1. LiNiPaSe3 (P21/m): r²SCAN electron DOS mass mde 23 m₀, effective density of states at the conduction band edge at 300 K 2.8e+21 cm^-3, energy separation between the two lowest conduction bands 0.00 eV, hole eff. mass 8.3 m₀, density of states effective mass of holes 11 m₀, NV (300 K) 9.7e+20 cm^-3
2. Ag2VO2(AsO4) (P-1): r²SCAN electron DOS mass mde 6.9 m₀, effective density of states at the conduction band edge at 300 K 4.5e+20 cm^-3, energy separation between the two lowest conduction bands 0.18 eV, hole eff. mass 5.2 m₀, density of states effective mass of holes 8.3 m₀, NV (300 K) 6e+20 cm^-3
3. H2O (C2221): r2SCAN+rVV10 electron DOS mass mde 0.56 m₀, effective density of states at the conduction band edge at 300 K 1e+19 cm^-3, energy separation between the two lowest conduction bands 2.88 eV, hole eff. mass 4.5 m₀, density of states effective mass of holes 4.9 m₀, NV (300 K) 2.8e+20 cm^-3
4. Na3Ca3ReO8 (R-3m): r²SCAN electron DOS mass mde 9.6 m₀, effective density of states at the conduction band edge at 300 K 7.5e+20 cm^-3, energy separation between the two lowest conduction bands 0.00 eV, hole eff. mass 2.5 m₀, density of states effective mass of holes 4.7 m₀, NV (300 K) 2.6e+20 cm^-3
5. La2AlCrS6 (P21/c): r²SCAN electron DOS mass mde 0.71 m₀, effective density of states at the conduction band edge at 300 K 1.5e+19 cm^-3, spacing of the two lowest conduction bands in the spin channel of the CBM 0.45 eV, opposite-spin CB edge relative to the overall CB minimum 0.70 eV, hole eff. mass 1.8 m₀, density of states effective mass of holes 1.9 m₀
6. K3RhO4 (P-1): r²SCAN electron DOS mass mde 7.8 m₀, effective density of states at the conduction band edge at 300 K 5.5e+20 cm^-3, energy separation between the two lowest conduction bands 0.09 eV, hole eff. mass 6.8 m₀, density of states effective mass of holes 8.0 m₀, NV (300 K) 5.7e+20 cm^-3
7. Na2TlSbS4 (P-421c): r2SCAN+rVV10 electron DOS mass mde 5.4 m₀, effective density of states at the conduction band edge at 300 K 3.2e+20 cm^-3, energy separation between the two lowest conduction bands 0.00 eV, hole eff. mass 1.4 m₀, density of states effective mass of holes 3.3 m₀, NV (300 K) 1.5e+20 cm^-3
8. Ca2ZnSb2 (Pnma): r2SCAN+rVV10 electron DOS mass mde 0.55 m₀, effective density of states at the conduction band edge at 300 K 1e+19 cm^-3, energy separation between the two lowest conduction bands 0.04 eV, hole eff. mass 0.29 m₀, density of states effective mass of holes 0.43 m₀, NV (300 K) 7e+18 cm^-3
9. RbK2Cu3P2 (R-3m): r²SCAN electron DOS mass mde 1.1 m₀, effective density of states at the conduction band edge at 300 K 2.9e+19 cm^-3, energy separation between the two lowest conduction bands 0.46 eV, hole eff. mass 1.2 m₀, density of states effective mass of holes 2.3 m₀, NV (300 K) 8.5e+19 cm^-3
10. Tl3NpBr7 (Cm): r2SCAN+rVV10 electron DOS mass mde 11 m₀, effective density of states at the conduction band edge at 300 K 9.1e+20 cm^-3, spacing of the two lowest conduction bands in the spin channel of the CBM 0.00 eV, opposite-spin CB edge relative to the overall CB minimum 0.94 eV, hole eff. mass 2.2 m₀, density of states effective mass of holes 2.8 m₀
11. ZnSiAsP (I212121): r²SCAN electron DOS mass mde 0.67 m₀, effective density of states at the conduction band edge at 300 K 1.4e+19 cm^-3, energy separation between the two lowest conduction bands 0.29 eV, hole eff. mass 0.42 m₀, density of states effective mass of holes 0.56 m₀, NV (300 K) 1.1e+19 cm^-3
12. Na2Ag2HgCl6 (C2/m): r2SCAN+rVV10 electron DOS mass mde 0.52 m₀, effective density of states at the conduction band edge at 300 K 9.5e+18 cm^-3, energy separation between the two lowest conduction bands 2.49 eV, hole eff. mass 2.3 m₀, density of states effective mass of holes 4.1 m₀, NV (300 K) 2.1e+20 cm^-3
13. PbGa2S4 (Fddd): r²SCAN electron DOS mass mde 2.1 m₀, effective density of states at the conduction band edge at 300 K 7.6e+19 cm^-3, energy separation between the two lowest conduction bands 0.00 eV, hole eff. mass 1.1 m₀, density of states effective mass of holes 1.7 m₀, NV (300 K) 5.8e+19 cm^-3
14. NaTlPb2Cl6 (R3): r2SCAN+rVV10 electron DOS mass mde 7.4 m₀, effective density of states at the conduction band edge at 300 K 5.1e+20 cm^-3, energy separation between the two lowest conduction bands 0.09 eV, hole eff. mass 0.87 m₀, density of states effective mass of holes 0.83 m₀, NV (300 K) 1.9e+19 cm^-3
15. BeO (F-43m): r²SCAN electron DOS mass mde 1.0 m₀, effective density of states at the conduction band edge at 300 K 2.6e+19 cm^-3, hole eff. mass 1.5 m₀, density of states effective mass of holes 5.1 m₀, NV (300 K) 2.9e+20 cm^-3, E(VB) − E(VB−1) 0.00 eV
16. Li2GeTeO6 (R3): r²SCAN electron DOS mass mde 0.56 m₀, effective density of states at the conduction band edge at 300 K 1e+19 cm^-3, energy separation between the two lowest conduction bands 3.09 eV, hole eff. mass 6.1 m₀, density of states effective mass of holes 18 m₀, NV (300 K) 1.9e+21 cm^-3
17. Ba3(BO3)P (P63/mmc): r²SCAN electron DOS mass mde 1.8 m₀, effective density of states at the conduction band edge at 300 K 5.9e+19 cm^-3, energy separation between the two lowest conduction bands 0.00 eV, hole eff. mass 0.80 m₀, density of states effective mass of holes 4.1 m₀, NV (300 K) 2.1e+20 cm^-3
18. SrCeS3 (Pnma): r²SCAN electron DOS mass mde 19 m₀, effective density of states at the conduction band edge at 300 K 2.1e+21 cm^-3, energy separation between the two lowest conduction bands 0.00 eV, hole eff. mass 1.4 m₀, density of states effective mass of holes 1.4 m₀, NV (300 K) 4e+19 cm^-3
19. Cs2Ce2VSe6 (C2/m): r2SCAN+rVV10 electron DOS mass mde 21 m₀, effective density of states at the conduction band edge at 300 K 2.4e+21 cm^-3, spacing of the two lowest conduction bands in the spin channel of the CBM 0.00 eV, opposite-spin CB edge relative to the overall CB minimum 0.34 eV, hole eff. mass 26 m₀, density of states effective mass of holes 13 m₀
20. NaHg2GaF8 (P2/m): r²SCAN electron DOS mass mde 0.51 m₀, effective density of states at the conduction band edge at 300 K 9.2e+18 cm^-3, energy separation between the two lowest conduction bands 2.75 eV, hole eff. mass 4.7 m₀, density of states effective mass of holes 14 m₀, NV (300 K) 1.3e+21 cm^-3
21. K3ErV2O8 (P-3m1): r²SCAN electron DOS mass mde 2.8 m₀, effective density of states at the conduction band edge at 300 K 1.2e+20 cm^-3, energy separation between the two lowest conduction bands 0.00 eV, hole eff. mass 3.3 m₀, density of states effective mass of holes 9.4 m₀, NV (300 K) 7.2e+20 cm^-3
22. CaCeInCl6 (P-31c): r2SCAN+U electron DOS mass mde 34 m₀, effective density of states at the conduction band edge at 300 K 5e+21 cm^-3, spacing of the two lowest conduction bands in the spin channel of the CBM 0.00 eV, opposite-spin CB edge relative to the overall CB minimum 0.83 eV, density of states effective mass of holes 22 m₀, NV (300 K) 2.5e+21 cm^-3
23. LiCa2CuN2 (P42/mnm): r²SCAN electron DOS mass mde 2.5 m₀, effective density of states at the conduction band edge at 300 K 9.9e+19 cm^-3, energy separation between the two lowest conduction bands 0.00 eV, hole eff. mass 3.4 m₀, density of states effective mass of holes 9.0 m₀, NV (300 K) 6.8e+20 cm^-3
24. KScH2As2O8 (C2/c): r²SCAN electron DOS mass mde 0.58 m₀, effective density of states at the conduction band edge at 300 K 1.1e+19 cm^-3, energy separation between the two lowest conduction bands 0.71 eV, hole eff. mass 17 m₀, density of states effective mass of holes 14 m₀, NV (300 K) 1.3e+21 cm^-3
25. Ca3Sn2 (P43212): r²SCAN electron DOS mass mde 1.1 m₀, effective density of states at the conduction band edge at 300 K 2.9e+19 cm^-3, energy separation between the two lowest conduction bands 0.13 eV, hole eff. mass 0.80 m₀, density of states effective mass of holes 2.7 m₀, NV (300 K) 1.1e+20 cm^-3
26. AmMo(PO4)2 (C2/m): r2SCAN+U electron DOS mass mde 31 m₀, effective density of states at the conduction band edge at 300 K 4.4e+21 cm^-3, spacing of the two lowest conduction bands in the spin channel of the CBM 2.47 eV, hole eff. mass 11 m₀, density of states effective mass of holes 8.9 m₀, NV (300 K) 6.7e+20 cm^-3
27. Ni3Mn2Ti(PO4)6 (P1): r2SCAN+U electron DOS mass mde 12 m₀, effective density of states at the conduction band edge at 300 K 1.1e+21 cm^-3, spacing of the two lowest conduction bands in the spin channel of the CBM 0.26 eV, hole eff. mass 38 m₀, density of states effective mass of holes 12 m₀, NV (300 K) 1.1e+21 cm^-3
28. BaAlH4I (C2/m): r²SCAN electron DOS mass mde 0.79 m₀, effective density of states at the conduction band edge at 300 K 1.8e+19 cm^-3, energy separation between the two lowest conduction bands 1.16 eV, hole eff. mass 1.5 m₀, density of states effective mass of holes 2.7 m₀, NV (300 K) 1.1e+20 cm^-3
29. Ca2YVO6 (P21/c): r²SCAN electron DOS mass mde 2.4 m₀, effective density of states at the conduction band edge at 300 K 9.5e+19 cm^-3, energy separation between the two lowest conduction bands 0.00 eV, hole eff. mass 4.9 m₀, density of states effective mass of holes 13 m₀, NV (300 K) 1.1e+21 cm^-3
30. TmY2N3 (P-3m1): r²SCAN electron DOS mass mde 0.63 m₀, effective density of states at the conduction band edge at 300 K 1.3e+19 cm^-3, energy separation between the two lowest conduction bands 3.34 eV, hole eff. mass 0.50 m₀, density of states effective mass of holes 1.2 m₀, NV (300 K) 3.4e+19 cm^-3
31. Tl2TcBr2Cl4 (I4/mmm): r2SCAN+rVV10 electron DOS mass mde 2.6 m₀, effective density of states at the conduction band edge at 300 K 1e+20 cm^-3, spacing of the two lowest conduction bands in the spin channel of the CBM 0.03 eV, hole eff. mass 2.2 m₀, density of states effective mass of holes 4.3 m₀, NV (300 K) 2.2e+20 cm^-3
32. C2H3MnN9O (P21/c): r2SCAN+rVV10 electron DOS mass mde 6.6 m₀, effective density of states at the conduction band edge at 300 K 4.3e+20 cm^-3, spacing of the two lowest conduction bands in the spin channel of the CBM 0.01 eV, density of states effective mass of holes 21 m₀, NV (300 K) 2.4e+21 cm^-3, E(VB) − E(VB−1) in the spin channel of the valence-band maximum 0.06 eV